Simulation summary

DFT-r2SCAN run on In₂Ga₄P₅As in No. 156, Pb(Ga) (site 2 of 4), 1/16 substitution finished: substitutional energy = 2.0 eV
B3PW91 run on Ta₂O₅ in No. 65, Ir(Ta), 1/8 substitution (remark: doubtful) finished: calculated max. energy gap near E_F = 1.802 eV [experiment: undoped Ta2O5 (phase not stated): band gap = 4.2 eV (300 K)]
DFT-r2SCAN run on W₂N₃ in No. 8 finished: unit-cell edge length a = 4.991 Å, unit-cell edge length b = 8.592 Å, c-axis lattice parameter = 5.342 Å
DFT-HSE06 run on In₅Al₃Sb₈ in No. 8, neutral V(In) (site 4 of 5), 48-atom simulation cell finished: calculated E_LUMO − E_HOMO = 0.000 eV, maximum atom-resolved spin moment = 0.107 μB
DFT-HSE06 run on MoSi in P4/nmm, neutral Si-on-Mo antisite, 32-atom cell, Mo-rich (remark: doubtful: it includes the strain energy of another functional's geometry) finished: energy of formation = 3.3 eV
r2SCAN+SOC run on TaMoSi2C4 in P3m1, (11-20) surface, 7.8 Å film (remark: doubtful: it includes the strain energy of another functional's geometry) finished: γ_surf = 2.2 J/m^2
DFT-HSE06 run on Hf₂Nb₃TiC₆ (110) in No. 12, thickness t = 9.0 Å (remark: doubtful: it includes the strain energy of another functional's geometry) finished: γ_surf = 2.5 J/m^2
DFT-PBEsol run on Cs₂CaI₃Cl in No. 71 finished: calculated energy band gap = 4.1 eV
DFT-r2SCAN run on In₆PAs₅ in No. 146, neutral As(P), 48-atom simulation cell finished: mean radial displacement of the defect's first coordination shell (positive outward) = 0.063 Å, largest displacement of a host atom = 0.066 Å
r2SCAN+D3(BJ) run on SnTeS₄ in No. 12, freestanding sheet, N = 5 layers finished: cleavage energy E_cl = 0.3 J/m^2
DFT-r2SCAN run on Mn3Zn2Ga2 in C2/m, (100) surface, 4.5 Å film finished: DOS within ~0.2 eV of E_F = 0.722 states/eV per atom, maximum atom-resolved spin moment = 3.590 μB
DFT-r2SCAN run on VPd (001) in No. 129, thickness t = 11.9 Å finished: mean distance to the closest neighbouring atom = 2.583 Å, z_max − z_min of the slab's atomic positions = 10.37 Å, smallest interatomic separation = 2.571 Å
MS-B86bl run on HfFePd₆ in No. 194, Au(Pd) (site 2 of 2), 1/24 substitution (remark: doubtful: it includes the strain energy of another functional's geometry) finished: substitutional energy = 0.2 eV
DFT-PBEsol run on RuIr₃Pt₂Ni₂Si₈ in No. 8 finished: DOS within ~0.4 eV of E_F = 0.321 states/eV per atom, formation energy referenced to the Amm2 phases of Ir₂PtNiSi₄ and Ru₂PtNiSi₄ = -6.334 meV atom⁻¹
DFT (LDA) run on GaAlAs₂ in No. 156, neutral V(As) (site 5 of 6), 48-atom simulation cell (remark: doubtful: the moment doesn't fit the electron count, so bands are partly filled on this k-mesh) finished: net spin magnetisation per cell = 0.556 μB, maximum atom-resolved spin moment = 0.123 μB
PET-OMAD-S (machine-learned potential) run on ZrTi₆SnSi₃ in No. 160 finished: Voigt–Reuss–Hill shear modulus = 59.38 GPa, Hill Young's modulus E_H = 154.0 GPa, Γ-point frequency of the computational cell's topmost phonon branch = 378.3 cm^-1, formation energy referenced to the R3̄m phases of ZrTi₆Sn₄ and ZrTi₆Si₄ = 2.595 meV atom⁻¹, Poisson's ratio (Voigt–Reuss–Hill average) = 0.297, polycrystalline P-wave velocity = 6.166 km/s
HSE06+D3(BJ) run on TaSn₂S₆ in No. 12, freestanding sheet, 1 monolayer (remark: doubtful: it includes the strain energy of another functional's geometry) finished: heat of formation = -0.6 eV/atom
DFT-r2SCAN run on MoPtPd in Imm2, (010) surface, 9.8 Å film finished: γ_surf = 2.8 J/m^2
HISS run on YHfPt₄Ga₂ (112̄0) in No. 187, thickness t = 4.3 Å finished: workfunction = 4.3 eV
DD-r2SCANH run on Fr₂RbNbTe₄ in No. 121, neutral Rb(Fr), 32-atom simulation cell finished: calculated max. energy gap near E_F = 2.698 eV, calculated E_LUMO − E_HOMO = 2.698 eV
DFT-r2SCAN run on BaAg2SiSe2Te2 in C2, neutral Si-on-Te antisite, 32-atom cell, from the pure elements finished: energy of formation = 2.4 eV
PET-MAD-S 1.6 (machine-learned potential) run on Sr₃SiCl₂ in No. 71 finished: heat of formation = -1.6 eV/atom
r2SCAN+SOC run on TaMo₃ in No. 123, W(Mo) (site 1 of 4), 1/24 substitution (remark: doubtful: it includes the strain energy of another functional's geometry) finished: substitutional energy = 0.2 eV
DFT-HSE06 run on Nb₃WMo₂, slab model of the (001) surface, around 14 Å thick, {110} surface in the parent cubic setting finished: workfunction = 4.7 eV